1. CaGa₂Se₄ (I422, No. 97): PET-OMAD-S (machine-learned potential) formation energy -0.97 eV/atom
2. LaInO₃ (P6₃/mmc, No. 194): HSE06 hybrid DFT formation energy -2.59 eV/atom
3. Ca₂CdSO₆ (R3̄, No. 148): DFT-LDA formation energy -2.19 eV/atom
4. Ag₂Ge₂Si₂As₅P (P1, No. 1): r2SCAN meta-GGA formation energy -0.01 eV/atom